Computed values

| Crystal | Symmetry | System | Method | Remark | Result |
|---|---|---|---|---|---|
| Co | P6$_{3}$/mmc | B at a vacancy trap site, ferromagnetic, equilibrium vacancy concentration, B$_{2}$H$_{6}$ and H$_{2}$ at 1 bar each, assuming no compound formation | r2SCAN on rescaled RPBE geometries | not checked against measurements; this functional tends to overestimate metals' moments; beyond the dilute limit, so only a formal value | log₁₀ solubility of B (B/host atomic ratio) at 400 °C 0.7; log₁₀ solubility of B (B/host atomic ratio) at 800 °C 3.2 |
| Mo | Im-3m | interstitial B, under 1 bar each of B2H6 and H2, if no compound forms | r2SCAN+rVV10 on rescaled r2SCAN geometries | the same calculation in r2SCAN missed its lab check on heats of solution | log₁₀ solubility of B (B/host atomic ratio) at 100 °C -16.2; log₁₀ solubility of B (B/host atomic ratio) at 400 °C -6.5 |